HSE06 predicts that substitutional Fe in diamond-cubic germanium (space group Fd$\bar{3}$m) (total magnetization (μB): 2 for q = 0, 3 for q = -1, metastable minimum for q = -1) (remark: the spin is unsure; may be a broken-symmetry spin state; depends on the cell's size; such barriers missed their lab check, and real ones can be far lower) has a Marcus barrier for valence-band hole capture by the -1 charge state of 0.09 eV.